Calculated properties

Formula & Space group & System & Method & Remark & Result \\
\hline
MgHf2Pt9 & P4/mmm & - & r²SCAN & - & quadrupole coupling size (Hf) 77.6 MHz; highest NQR line (Hf) 16.6 MHz \\
Sc3IrZn & Cmcm & 193Ir Mössbauer spectrum & r²SCAN & - & quadrupole splitting (Ir) 0.37 mm/s; field gradient Vzz (Ir) 2.23 ×10²¹ V/m²; field gradient's asymmetry (Ir) 0.71 \\
Sm3Ir & Pnma & - & r²SCAN & - & field gradient Vzz (Ir) 21.1 ×10²¹ V/m²; field gradient's asymmetry (Ir) 0.64; quadrupole coupling size (Ir) 416 MHz; highest NQR line (Ir) 222 MHz \\
AlP(100) [F-43m]/CuCl(100) [F-43m], fit 2 & - & - & r2SCAN+rVV10 with dielectric-dependent hybrid r2SCAN band edges & this method missed its lab check & valence offset (film less substrate) -0.10 eV \\
La2Rh3IrSi4 & P-4m2 & - & r²SCAN & - & quadrupole coupling size (Ir) 145 MHz; highest NQR line (Ir) 72.6 MHz \\
CsFe(SO4)2 & P-3 & at 300 K & r2SCAN+U & - & frequency below which heat is carried (50%) 56 cm-1 \\
K2CoTe3O12 & R-3m & - & r²SCAN & - & electrons per atom (filled shells, K 3p) 6.0; band centre from the valence band top (filled shells, K 3p) -11.98 eV; electrons per atom (filled shells, Co 3d) 6.9; band centre from the valence band top (filled shells, Co 3d) -2.91 eV; electrons per atom (filled shells, Te 5s) 0.7; band centre from the valence band top (filled shells, Te 5s) -10.47 eV \\
AuIn4 & Ccce & - & r²SCAN & - & field gradient Vzz (Au) -0.91 ×10²¹ V/m²; field gradient's asymmetry (Au) 0.36; quadrupole coupling size (Au) 12.0 MHz; highest NQR line (Au) 6.14 MHz \\
Co5IrPt6 & Immm & 193Ir Mössbauer spectrum & r²SCAN & - & quadrupole splitting (Ir) 0.90 mm/s; field gradient Vzz (Ir) 5.61 ×10²¹ V/m²; field gradient's asymmetry (Ir) 0.49 \\
BaY3Ru & Pmma & 99Ru Mössbauer resonance & r²SCAN & - & quadrupole coupling (Ru) -0.77 mm/s; field gradient Vzz (Ru) -9.92 ×10²¹ V/m²; field gradient's asymmetry (Ru) 0.37 \\
NbNi8 & I4/mmm & - & r2SCAN+SOC & - & magnetic anisotropy constant 0.14 MJ/m³; magnetic anisotropy energy 0.011 meV per magnetic atom; magnetic anisotropy field 1.2 T; magnetic hardness parameter 1.40; bound on the energy product 18 kJ/m³ \\
CsAgOsBr6 & P312 & - & r2SCAN+rVV10 & - & mean Bader charge (Cs) 0.87 e; mean Bader charge (Ag) 0.54 e; mean Bader charge (Os) 1.15 e; mean Bader charge (Br) -0.43 e \\
BaNi2 & P21/m & - & r2SCAN+SOC & - & orbital moments (spins along [1 0 0.02], Ba) 0.002 μB; orbital moments (spins along [−0.05 0 1], Ba) 0.000 μB \\
La5SnBi2 & Pbam & - & r2SCAN+rVV10 & - & mean Bader charge (La) 1.08 e; mean Bader charge (Sn) -1.90 e; mean Bader charge (Bi) -1.75 e \\
LaCuZnP2 & P3m1 & - & GW (G0W0 from HSE06) & - & theoretical least direct gap 1.38 eV; theoretical band gap with spin-orbit coupling 0.58 eV; theoretical least direct gap with spin-orbit coupling 1.37 eV \\
Ca2NiPt2 & Immm & - & r²SCAN & - & field gradient Vzz (Pt) -29.4 ×10²¹ V/m²; field gradient's asymmetry (Pt) 0.84 \\
Fr2CoCrS4 & Fddd & - & r2SCAN+rVV10 shifted to the HSE06 gap & - & refractive index at long wavelengths 2.34; electronic permittivity 5.59; refractive index at 589 nm 2.18; birefringence at long wavelengths 0.686; birefringence at 589 nm 0.332; onset of direct absorption at 1 per μm 1.76 eV \\
GdOsRhSi2 & I-4m2 & - & r²SCAN & - & quadrupole coupling size (Os) 103 MHz; highest NQR line (Os) 51.6 MHz \\
Mg2PtIn8 & P4/mmm & - & r²SCAN & - & energy above hull 70 meV/atom \\
Nb5Ge3(110) [I4/mcm]/NbAs(001) [I41md] & - & - & r2SCAN+rVV10 & the work of separation and contact potential missed their lab checks & work of separation 2.81 J/m²; contact potential -0.41 eV \\
Co4As3S5 & R3 & - & HSE & - & theoretical band gap 0.43 eV \\
baddeleyite-type HfO2 & - & tantalum dopant on a hafnium site, in the growth that favours it most & r2SCAN with HSE06 band edges & - & formation energy with Fermi level in mid gap -0.97 eV \\
Ag7Au2 & P-62m & 197Au Mössbauer spectrum & r²SCAN & - & quadrupole splitting (Au) -0.38 mm/s \\
Cs2RbMnH6 & I4/mmm & - & r²SCAN & - & states at the Fermi level per eV per atom of its element (Mn 3d) 0.046; states at the Fermi level per eV per atom of its element (H 1s) 0.015 \\
LaBiV2O8 & I-4m2 & - & r²SCAN & - & rms displacement along one axis at 298 K (La) 0.078 Å; rms displacement along one axis at 298 K (Bi) 0.108 Å; rms displacement along one axis at 298 K (V) 0.079 Å; rms displacement along one axis at 298 K (O) 0.114 Å \\
ordered InAs0.75P0.25 & P-43m & antisite arsenic on the indium sublattice & HSE & further charges may be stable & transition level above valence band (+2/+1) 0.42 eV; transition level below conduction band (+2/+1) 0.24 eV \\
BaSrAuN & Cmcm & - & r2SCAN+SOC & The undoped crystal's own electrons and holes change the coefficient by 10 μV/K or more up to 10¹⁹ per cm³ at 300 K, up to 10²⁰ at 600 K and up to 10²¹ at 900 K, and the second set's often at heavier doping and lower temperature too. Those values, of which some even have their sign reversed, hang on the gap, and on giving electrons and holes the same relaxation time. r2SCAN usually makes a gap too narrow & undoped Seebeck coefficient (300 K) -19 μV/K \\
ordered Ga0.5Al0.5N & I-42d & native nitrogen interstitial & r2SCAN with HSE06 band edges & further charges may be stable & transition level above valence band (+3/+2) 0.09 eV \\
MnPdCuAu & I-4m2 & - & r2SCAN+SOC & - & orbital moments (spins along c, Mn) 0.013 μB; orbital moments (spins along a, Mn) 0.009 μB \\
La2Pd3PtSn4 & P-4m2 & - & r²SCAN & - & field gradient Vzz (Pt) -1.90 ×10²¹ V/m²; field gradient's asymmetry (Pt) 0.00 \\
NaOsO2F2 & P21/c & 189Os Mössbauer resonance & r²SCAN & - & isomer shift against a source of ¹⁸⁹Ir (Os) 0.16 mm/s; quadrupole coupling (Os) -15.66 mm/s; field gradient Vzz (Os) -22.0 ×10²¹ V/m²; field gradient's asymmetry (Os) 0.27 \\
KHSeO3 & P-1 & at 300 K & r²SCAN & - & four phonon percent of heat carrying phonons scattering 14; tunnelling percent of conductivity 20 \\